Computed values

r2SCAN run on Sr3Al2N4 (space group C2/c) finished: static dielectric constant κ = 17.3